Computed values

Q: What does r2SCAN's bands fitted to HSE06's (with spin-orbit coupling) give for CuPt-ordered AlGaAs2?
A: The HSE06+SOC band gap of the bands used is 1.61 eV.

Task: estimate the r2SCAN's bands fitted to HSE06's (with spin-orbit coupling) result for ZnCu2SiTe3S (space group Cm).
Answer: HSE06+SOC band gap of the bands used 1.11 eV

Task: estimate the r2SCAN's bands fitted to HSE06's (with spin-orbit coupling) result for Ga2Cu2Se3S (space group C2).
Answer: HSE06+SOC band gap of the bands used 1.51 eV

Task: estimate the r2SCAN's bands fitted to HSE06's (with spin-orbit coupling) result for CdMg4Se5 (space group P3m1).
Answer: HSE06+SOC band gap of the bands used 2.49 eV

Task: estimate the r2SCAN's bands fitted to HSE06's (with spin-orbit coupling) result for GaCsS2-mC16.
Answer: HSE06+SOC band gap of the bands used 4.23 eV

Task: estimate the r2SCAN's bands fitted to HSE06's (with spin-orbit coupling) result for Ru2SeS3 (space group R-3) (temperature: 600, bands: hse06, carriers: electrons, doping: 19).
Answer: HSE06+SOC band gap of the bands used 1.36 eV

Q: What does r2SCAN's bands fitted to HSE06's (with spin-orbit coupling) give for zincblende boron arsenide?
A: The HSE06+SOC band gap of the bands used is 1.76 eV.

Q: What does r2SCAN's bands fitted to HSE06's (with spin-orbit coupling) give for SnZn2SiAs4 (space group I-4)?
A: The HSE06+SOC band gap of the bands used is 1.31 eV.

Task: estimate the r2SCAN's bands fitted to HSE06's (with spin-orbit coupling) result for Al2SiSe (space group I-42d).
Answer: HSE06+SOC band gap of the bands used 1.77 eV

Task: estimate the r2SCAN's bands fitted to HSE06's (with spin-orbit coupling) result for NiMgLa2O6 (space group R-3).
Answer: HSE06+SOC band gap of the bands used 2.66 eV

Q: What does r2SCAN's bands fitted to HSE06's (with spin-orbit coupling) give for InZnLiF6 (space group P321)?
A: The HSE06+SOC band gap of the bands used is 6.58 eV.

Task: estimate the r2SCAN's bands fitted to HSE06's (with spin-orbit coupling) result for AlSe (space group P63/mmc) (temperature: 600, bands: hse06, carriers: holes, doping: 19).
Answer: HSE06+SOC band gap of the bands used 1.78 eV